DFT results

compound  space group  method  net magnetization [μB/atom]
ScB$_{13}$C  Ima2  r²SCAN  0.00
GaSiAsS  R3m  HSE06+D3  0.00
Nb$_6$BaO$_7$  Cmmm  r²SCAN  0.00
Rh$_2$Li$_2$B  P4/mbm  r²SCAN  0.00